Calculated properties

Calculations on Si4TiW (F222, #22) with PET-OMat-S (machine-learned potential) yield a lowest optical phonon at the zone centre (negative if imaginary) of 170.4 cm⁻¹.
With hybrid DFT (HSE06), we obtain for antifluorite Na2Se a calculated band gap of 3.0 eV.
Calculations on ordered Cd0.25Zn0.75Se0.5S0.25Te0.25 (Cm, #8) with hybrid DFT (HSE06) yield a highest zone-centre vibration of the computed cell of 276.8 cm⁻¹ and an energy of mixing from CdZn3S3Te and CdZn3Se3Te in the Cm structure of 2.429 meV/atom.
With r2SCAN+D3(BJ), we obtain for H2HfS (R-3m, #166) a volume of 12 Å³ per atom.